Simulation summary

HSE06 on r2SCAN geometries predicts that an O atom (neighbours Zn at 1.90 Å (which has 4 O), Zn at 1.95 Å (3 O), Zn at 2.00 Å (4 O), Zn at 2.09 Å (5 O); 3.51 Å from the defect) at an O vacancy (charge +1; the missing O was bonded to 2 Ga and 1 Zn; nearest metals Ga at 2.3 Å, Zn at 2.7 Å, Ga at 3.2 Å, Ga at 3.3 Å and Zn at 3.5 Å) in non-crystalline InGaZnO4 (remark: a learned potential made the glass; this form is never the stable one in HSE06) has a s contribution to the local spin moment in the PAW sphere of 0.005 electrons and a p contribution to the atom's net spin in its projector augmented-wave (PAW) sphere of 0.060 electrons.

r2SCAN gives an O atom (neighbours Ga at 1.86 Å (which has 5 O), Ga at 1.90 Å (4 O), Ga at 1.95 Å (4 O); 2.54 Å from the defect) at interstitial H (charge 0; as H on metal; nearest metals Ga at 1.8 Å, Ga at 2.3 Å, Ga at 2.7 Å, Ga at 3.0 Å and Ga at 3.0 Å) in amorphous Ga2O3 (remark: a learned potential made the glass; this form is never the stable one in HSE06) a s contribution to the local spin moment in the PAW sphere of 0.005 electrons and a p contribution to the atom's net spin in its projector augmented-wave (PAW) sphere of 0.041 electrons.

r2SCAN gives an O atom (neighbours Ga at 1.89 Å (which has 3 O), Ga at 1.96 Å (4 O), Ga at 2.06 Å (4 O), Zn at 2.19 Å (5 O); 5.29 Å from the defect) at an O vacancy holding one H (charge 0; as H on metal; the missing O was bonded to 2 Ga and 2 Zn; nearest metals Zn at 1.8 Å, Ga at 1.9 Å, Zn at 2.2 Å, Ga at 2.3 Å and Ga at 3.2 Å) in amorphous Ga-Zn oxide (Ga:Zn = 5:1) (remark: a learned potential made the glass; this form is never the stable one in HSE06) a s contribution to the local spin moment in the PAW sphere of 0.006 electrons and a p contribution to the atom's net spin in its projector augmented-wave (PAW) sphere of 0.066 electrons.

LAK on r2SCAN geometries predicts that an H atom (neighbours Ga at 1.59 Å (which has 3 O), In at 1.97 Å (5 O); nearest O at 2.64 and 2.69 Å) at an O vacancy holding one H (charge 0; as H on metal; the missing O was bonded to 1 In and 2 Ga; nearest metals Ga at 1.9 Å, In at 2.1 Å, Ga at 2.6 Å, Zn at 2.7 Å and In at 3.3 Å) in amorphous InGaZnO_x (In/Ga/Zn molar ratio 1/2/1) (remark: a learned potential made the glass; this form is never the stable one in HSE06) has a s contribution to the local spin moment in the PAW sphere of 0.002 electrons.

r2SCAN predicts that a Zn atom (neighbours O at 1.95, 2.10, 2.15, 2.16 and 2.19 Å; nearest metal Zn at 2.67 Å; 4.4 Å from the defect) at interstitial H (charge 0; as H on metal; nearest metals Zn at 1.7 Å, Zn at 1.7 Å, Zn at 3.3 Å, Ga at 3.4 Å and In at 3.5 Å) in amorphous InGaZnO_x (In/Ga/Zn molar ratio 1/1/4) (remark: a learned potential made the glass; the structure isn't a minimum in HSE06; this form is never the stable one in HSE06) has a s contribution to the local spin moment in the PAW sphere of -0.003 electrons, a p contribution to the atom's net spin in its projector augmented-wave (PAW) sphere of -0.002 electrons and a d-orbital spin population in the atom's PAW sphere of 0.009 electrons.

LAK on r2SCAN geometries predicts that an In atom (neighbours O at 2.12, 2.15, 2.16, 2.18 and 2.25 Å; H at 2.12 Å; nearest metal In at 3.19 Å; 2.12 Å from the defect) at interstitial H (charge 0; as H on metal; nearest metals Zn at 1.7 Å, In at 2.1 Å, Zn at 3.0 Å, Zn at 3.3 Å and In at 3.4 Å) in amorphous In-Zn oxide (In:Zn = 2:1) (remark: a learned potential made the glass; the structure isn't a minimum in HSE06; this form is never the stable one in HSE06) has a s contribution to the local spin moment in the PAW sphere of -0.008 electrons, a p contribution to the atom's net spin in its projector augmented-wave (PAW) sphere of 0.003 electrons and a d-orbital spin population in the atom's PAW sphere of 0.014 electrons.

r2SCAN predicts that a Ga atom (neighbours O at 1.86, 1.93 and 1.94 Å; nearest metal Zn at 2.84 Å; 1.7 Å from the defect) with the most spin in its sphere at an O vacancy (charge +1; the missing O was bonded to 1 Ga and 3 Zn; nearest metals Ga at 1.7 Å, Zn at 2.1 Å, Zn at 2.4 Å, Zn at 2.7 Å and Zn at 3.3 Å) in amorphous In-Ga-Zn oxide (In:Ga:Zn = 1:3:6) (remark: a learned potential made the glass; this form is never the stable one in HSE06) has a s contribution to the local spin moment in the PAW sphere of 0.140 electrons, a p contribution to the atom's net spin in its projector augmented-wave (PAW) sphere of 0.088 electrons and a d-orbital spin population in the atom's PAW sphere of 0.005 electrons.

LAK on r2SCAN geometries predicts that an O atom (neighbours In at 2.10 Å (which has 4 O), In at 2.24 Å (6 O), In at 2.44 Å (6 O), In at 2.46 Å (6 O); 3.37 Å from the defect) at an O vacancy (charge +1; the missing O was bonded to 4 In; nearest metals In at 2.1 Å, In at 2.2 Å, In at 2.6 Å, In at 2.6 Å and In at 3.7 Å) in amorphous InGaZnO_x (In/Ga/Zn molar ratio 3/1/1) (remark: a learned potential made the glass; the structure isn't a minimum in HSE06; it may ionize in a larger cell; this form is never the stable one in HSE06) has a s contribution to the local spin moment in the PAW sphere of 0.004 electrons and a p contribution to the atom's net spin in its projector augmented-wave (PAW) sphere of 0.053 electrons.

LAK on r2SCAN geometries predicts that an O atom (neighbours Ga at 1.90 Å (which has 4 O), Ga at 1.91 Å (3 O), Zn at 2.07 Å (3 O), Zn at 2.20 Å (4 O); 2.7 Å from the defect) at an O vacancy holding one H (charge 0; as H on metal; the missing O was bonded to 1 In, 1 Ga and 2 Zn; nearest metals Zn at 1.7 Å, Zn at 1.9 Å, Ga at 2.2 Å, In at 2.4 Å and Ga at 3.5 Å) in amorphous In-Ga-Zn oxide (In:Ga:Zn = 1:4:1) (remark: a learned potential made the glass; this form is never the stable one in HSE06) has a s contribution to the local spin moment in the PAW sphere of 0.009 electrons and a p contribution to the atom's net spin in its projector augmented-wave (PAW) sphere of 0.057 electrons.

HSE06 on r2SCAN geometries predicts that a Ga atom (neighbours O at 1.82, 1.84 and 1.95 Å; nearest metal Zn at 2.69 Å; 2.47 Å from the defect) with the most spin in its sphere at an O vacancy holding one H (charge 0; as H on metal; the missing O was bonded to 3 In and 1 Ga; nearest metals In at 2.2 Å, Ga at 2.5 Å, In at 2.7 Å, In at 2.9 Å and Zn at 3.4 Å) in amorphous In-Ga-Zn oxide (In:Ga:Zn = 5:1:6) (remark: a learned potential made the glass; it may ionize in a larger cell; this form is never the stable one in HSE06) has a s contribution to the local spin moment in the PAW sphere of 0.069 electrons, a p contribution to the atom's net spin in its projector augmented-wave (PAW) sphere of 0.082 electrons and a d-orbital spin population in the atom's PAW sphere of 0.020 electrons.

r2SCAN gives an O atom (neighbours In at 2.14 Å (which has 3 O), In at 2.17 Å (6 O), In at 2.18 Å (5 O), In at 2.41 Å (6 O); 2.83 Å from the defect) at an O vacancy holding one H (charge 0; as H on metal; the missing O was bonded to 2 In and 2 Ga; nearest metals Ga at 1.9 Å, Ga at 2.1 Å, In at 2.2 Å, In at 2.6 Å and Ga at 3.4 Å) in amorphous In-Ga-O with In:Ga = 2:1 (remark: a learned potential made the glass; it may ionize in a larger cell; this form is never the stable one in HSE06) a s contribution to the local spin moment in the PAW sphere of 0.009 electrons and a p contribution to the atom's net spin in its projector augmented-wave (PAW) sphere of 0.072 electrons.

LAK on r2SCAN geometries gives a Ga atom (neighbours O at 1.85, 1.88 and 1.90 Å; nearest metal Ga at 3.18 Å; 2.13 Å from the defect) with the most spin in its sphere at interstitial H (charge 0; as a hydroxyl; nearest metals Ga at 2.1 Å, Ga at 2.4 Å, In at 2.7 Å, Ga at 2.7 Å and Ga at 3.3 Å) in amorphous In-Ga oxide (In:Ga = 1:5) (remark: a learned potential made the glass; this form is never the stable one in HSE06) a s contribution to the local spin moment in the PAW sphere of 0.151 electrons, a p contribution to the atom's net spin in its projector augmented-wave (PAW) sphere of 0.120 electrons and a d-orbital spin population in the atom's PAW sphere of 0.008 electrons.

r2SCAN predicts that an O atom (neighbours Ga at 1.86 Å (which has 4 O), Ga at 1.88 Å (4 O), Zn at 2.12 Å (5 O); H at 2.27 Å; 2.27 Å from the defect) at interstitial H (charge 0; as H on metal; nearest metals Zn at 1.8 Å, Zn at 1.9 Å, Ga at 2.5 Å, Ga at 3.2 Å and Zn at 3.5 Å) in amorphous Ga-Zn-O with Ga:Zn = 1:1 (remark: a learned potential made the glass; the structure isn't a minimum in HSE06; this form is never the stable one in HSE06) has a s contribution to the local spin moment in the PAW sphere of 0.003 electrons and a p contribution to the atom's net spin in its projector augmented-wave (PAW) sphere of 0.083 electrons.

HSE06 on r2SCAN geometries gives a Zn atom (neighbours O at 1.94, 2.01, 2.05 and 2.11 Å; H at 1.73 Å; nearest metal Zn at 2.84 Å; 1.73 Å from the defect) at interstitial H (charge 0; as H on metal; nearest metals Zn at 1.7 Å, Zn at 1.8 Å, Zn at 3.0 Å, Zn at 3.2 Å and Zn at 3.3 Å) in amorphous Ga-Zn-O with Ga:Zn = 1:5 (remark: a learned potential made the glass; this form is never the stable one in HSE06) a s contribution to the local spin moment in the PAW sphere of -0.008 electrons, a p contribution to the atom's net spin in its projector augmented-wave (PAW) sphere of 0.004 electrons and a d-orbital spin population in the atom's PAW sphere of 0.075 electrons.

LAK on r2SCAN geometries gives an In atom (neighbours O at 2.09, 2.11, 2.13, 2.21 and 2.32 Å; nearest metal In at 2.99 Å; 1.93 Å from the defect) at an O vacancy holding one H (charge 0; as H on metal; the missing O was bonded to 2 In, 1 Ga and 1 Zn; nearest metals In at 1.9 Å, In at 2.0 Å, In at 2.6 Å, In at 2.8 Å and Ga at 3.4 Å) in amorphous InGaZnO_x (In/Ga/Zn molar ratio 2/3/1) (remark: a learned potential made the glass; this form is never the stable one in HSE06) a s contribution to the local spin moment in the PAW sphere of 0.027 electrons, a p contribution to the atom's net spin in its projector augmented-wave (PAW) sphere of 0.039 electrons and a d-orbital spin population in the atom's PAW sphere of 0.011 electrons.

LAK on r2SCAN geometries predicts that an In atom (neighbours O at 2.06, 2.06, 2.08, 2.17 and 2.29 Å; nearest metal Zn at 3.28 Å; 4.36 Å from the defect) at an O vacancy (charge +1; the missing O was bonded to 2 In and 2 Zn; nearest metals Zn at 2.0 Å, In at 2.0 Å, In at 2.4 Å, Zn at 2.8 Å and In at 3.4 Å) in amorphous InGaZnO_x (In/Ga/Zn molar ratio 2/1/3) (remark: a learned potential made the glass; it may ionize in a larger cell; this form is never the stable one in HSE06) has a s contribution to the local spin moment in the PAW sphere of 0.002 electrons, a p contribution to the atom's net spin in its projector augmented-wave (PAW) sphere of -0.001 electrons and a d-orbital spin population in the atom's PAW sphere of 0.000 electrons.

LAK on r2SCAN geometries gives an O atom (neighbours Zn at 1.90 Å (which has 3 O), Zn at 1.95 Å (4 O), In at 2.08 Å (5 O); 2.34 Å from the defect) at interstitial H (charge 0; as H on metal; nearest metals Zn at 1.7 Å, Zn at 1.9 Å, In at 2.1 Å, In at 2.7 Å and Zn at 3.1 Å) in amorphous In-Zn-O with In:Zn = 1:3 (remark: a learned potential made the glass; the structure isn't a minimum in HSE06; this form is never the stable one in HSE06) a s contribution to the local spin moment in the PAW sphere of 0.004 electrons and a p contribution to the atom's net spin in its projector augmented-wave (PAW) sphere of 0.096 electrons.

LAK on r2SCAN geometries predicts that an H atom (neighbours Ga at 1.66 Å (which has 3 O), Zn at 1.83 Å (3 O), In at 2.20 Å (5 O); nearest O at 2.65 and 2.66 Å) at an O vacancy holding one H (charge 0; as H on metal; the missing O was bonded to 1 In, 1 Ga and 2 Zn; nearest metals Zn at 1.9 Å, Ga at 2.0 Å, In at 2.1 Å, Zn at 2.3 Å and Zn at 3.4 Å) in amorphous InGaZnO_x (In/Ga/Zn molar ratio 1/1/2) (remark: a learned potential made the glass; it may ionize in a larger cell; this form is never the stable one in HSE06) has a s contribution to the local spin moment in the PAW sphere of 0.002 electrons.

LAK on r2SCAN geometries gives a Ga atom (neighbours O at 1.82, 1.94 and 1.98 Å; nearest metal Ga at 2.89 Å; 1.78 Å from the defect) with the most spin in its sphere at an O vacancy (charge +1; the missing O was bonded to 3 Ga; nearest metals Ga at 1.8 Å, Ga at 2.3 Å, Ga at 2.7 Å, Ga at 2.9 Å and Ga at 3.0 Å) in amorphous In-Ga oxide (In:Ga = 1:2) (remark: a learned potential made the glass; it may ionize in a larger cell; this form is never the stable one in HSE06) a s contribution to the local spin moment in the PAW sphere of 0.169 electrons, a p contribution to the atom's net spin in its projector augmented-wave (PAW) sphere of 0.111 electrons and a d-orbital spin population in the atom's PAW sphere of 0.000 electrons.

r2SCAN gives an O atom (neighbours Zn at 1.95 Å (which has 4 O), Zn at 1.96 Å (4 O), Zn at 2.06 Å (5 O), In at 2.08 Å (3 O); 4.86 Å from the defect) at an O vacancy holding one H (charge 0; as H on metal; the missing O was bonded to 3 Zn; nearest metals Zn at 1.6 Å, Zn at 1.7 Å, Zn at 2.8 Å, Zn at 3.1 Å and In at 3.2 Å) in amorphous In-Zn oxide (In:Zn = 1:2) (remark: a learned potential made the glass; this form is never the stable one in HSE06) a s contribution to the local spin moment in the PAW sphere of 0.004 electrons and a p contribution to the atom's net spin in its projector augmented-wave (PAW) sphere of 0.069 electrons.

r2SCAN gives an In atom (neighbours O at 2.04, 2.05, 2.06 and 2.20 Å; nearest metal In at 3.05 Å; 2.26 Å from the defect) at an O vacancy (charge +1; the missing O was bonded to 4 In; nearest metals In at 2.1 Å, In at 2.3 Å, In at 2.4 Å, In at 2.4 Å and Zn at 3.3 Å) in amorphous In-Zn-O with In:Zn = 1:1 (remark: a learned potential made the glass; it may ionize in a larger cell; this form is never the stable one in HSE06) a s contribution to the local spin moment in the PAW sphere of 0.018 electrons, a p contribution to the atom's net spin in its projector augmented-wave (PAW) sphere of 0.014 electrons and a d-orbital spin population in the atom's PAW sphere of 0.006 electrons.

LAK on r2SCAN geometries predicts that an O atom (neighbours Zn at 2.16 Å (which has 5 O), In at 2.18 Å (5 O), In at 2.20 Å (5 O), In at 2.26 Å (5 O); 2.82 Å from the defect) at an O vacancy (charge +1; the missing O was bonded to 4 In; nearest metals In at 2.2 Å, In at 2.3 Å, In at 2.4 Å, In at 2.5 Å and In at 3.2 Å) in amorphous InGaZnO_x (In/Ga/Zn molar ratio 4/2/3) (remark: a learned potential made the glass; it may ionize in a larger cell; this form is never the stable one in HSE06) has a s contribution to the local spin moment in the PAW sphere of 0.008 electrons and a p contribution to the atom's net spin in its projector augmented-wave (PAW) sphere of 0.035 electrons.

LAK on r2SCAN geometries gives a Ga atom (neighbours O at 1.84, 1.85 and 1.88 Å; nearest metal Ga at 2.88 Å; 1.62 Å from the defect) with the most spin in its sphere at an O vacancy (charge +1; the missing O was bonded to 2 Ga and 1 Zn; nearest metals Ga at 1.6 Å, Zn at 2.0 Å, Ga at 2.5 Å, Zn at 2.9 Å and Ga at 3.1 Å) in amorphous Ga-Zn-O with Ga:Zn = 2:1 (remark: a learned potential made the glass; this form is never the stable one in HSE06) a s contribution to the local spin moment in the PAW sphere of 0.132 electrons, a p contribution to the atom's net spin in its projector augmented-wave (PAW) sphere of 0.125 electrons and a d-orbital spin population in the atom's PAW sphere of 0.003 electrons.

r2SCAN predicts that an O atom (neighbours Ga at 1.95 Å (which has 5 O), In at 2.03 Å (3 O), In at 2.17 Å (5 O); 2.75 Å from the defect) at an O vacancy (charge +1; the missing O was bonded to 1 In and 2 Ga; nearest metals In at 1.5 Å, Ga at 1.8 Å, Ga at 3.5 Å, Ga at 3.5 Å and In at 3.5 Å) in amorphous In-Ga oxide (In:Ga = 1:1) (remark: a learned potential made the glass; this form is never the stable one in HSE06) has a s contribution to the local spin moment in the PAW sphere of 0.003 electrons and a p contribution to the atom's net spin in its projector augmented-wave (PAW) sphere of 0.054 electrons.

r2SCAN gives a Ga atom (neighbours O at 1.80, 1.89 and 1.90 Å; nearest metal Zn at 2.66 Å; 1.83 Å from the defect) with the most spin in its sphere at an O vacancy holding one H (charge 0; as H on metal; the missing O was bonded to 1 Ga and 3 Zn; nearest metals Zn at 1.7 Å, Ga at 1.8 Å, Zn at 2.0 Å, In at 3.2 Å and Ga at 3.5 Å) in amorphous InGaZnO_x (In/Ga/Zn molar ratio 3/2/1) (remark: a learned potential made the glass; this form is never the stable one in HSE06) a s contribution to the local spin moment in the PAW sphere of 0.084 electrons, a p contribution to the atom's net spin in its projector augmented-wave (PAW) sphere of 0.112 electrons and a d-orbital spin population in the atom's PAW sphere of 0.010 electrons.

HSE06 on r2SCAN geometries predicts that an In atom (neighbours O at 2.12, 2.17, 2.20, 2.24, 2.26 and 2.34 Å; nearest metal Zn at 3.09 Å; 5.13 Å from the defect) at an O vacancy (charge +1; the missing O was bonded to 3 In; nearest metals In at 2.1 Å, In at 2.5 Å, In at 2.6 Å, In at 3.1 Å and In at 3.3 Å) in amorphous In-Zn-O with In:Zn = 5:1 (remark: a learned potential made the glass; it may ionize in a larger cell; this form is never the stable one in HSE06) has a s contribution to the local spin moment in the PAW sphere of 0.009 electrons, a p contribution to the atom's net spin in its projector augmented-wave (PAW) sphere of 0.003 electrons and a d-orbital spin population in the atom's PAW sphere of 0.000 electrons.

r2SCAN gives an In atom (neighbours O at 2.12, 2.13, 2.15, 2.19 and 2.37 Å; nearest metal In at 3.38 Å; 2.23 Å from the defect) at an O vacancy (charge +1; the missing O was bonded to 3 In; nearest metals In at 1.7 Å, In at 2.2 Å, In at 2.3 Å, In at 3.2 Å and In at 3.6 Å) in amorphous In-Ga-Zn oxide (In:Ga:Zn = 10:1:1) (remark: a learned potential made the glass; this form is never the stable one in HSE06) a s contribution to the local spin moment in the PAW sphere of 0.007 electrons, a p contribution to the atom's net spin in its projector augmented-wave (PAW) sphere of 0.010 electrons and a d-orbital spin population in the atom's PAW sphere of 0.008 electrons.